Calculated properties

According to DFT-r2SCAN, an In atom (bonded to 5 O; 2.97 Å from the defect) at an O vacancy (charge +2; the missing O was bonded to 4 In; nearest metals In at 2.2 Å, In at 2.2 Å, In at 2.4 Å, In at 2.4 Å and In at 3.0 Å) in amorphous InZnO_x (In/Zn = 5/1) (remark: such values missed their lab check, which had only other elements; a learned potential made the glass) has a ¹¹⁵In nuclear quadrupole coupling constant (C_Q) of 174 MHz and an EFG tensor asymmetry of 0.36.
According to LAK on r2SCAN geometries, an In atom (bonded to 5 O; to 4 O without the defect; 3.37 Å from the defect) at interstitial H (charge -1; as H on metal; nearest metals In at 1.7 Å, In at 2.7 Å, In at 2.9 Å, In at 3.3 Å and In at 3.4 Å) in amorphous In-Ga oxide (In:Ga = 2:1) (remark: such values missed their lab check, which had only other elements; a learned potential made the glass; usually not the lowest form at this charge; includes a lasting rearrangement of the glass; the sign means little, as η is near 1) has a ¹¹⁵In nuclear quadrupole coupling constant (C_Q) of 154 MHz.
At the DFT-r2SCAN level, an In atom (bonded to 6 O at 2.12 to 2.42 Å) in amorphous InZnO_x (In/Zn = 2/1) (defect-free, quenched sample 8) (remark: such values missed their lab check, which had only other elements; a learned potential made the glass) shows a ¹¹⁵In nuclear quadrupole coupling constant (C_Q) of 110 MHz and an EFG tensor asymmetry of 0.86.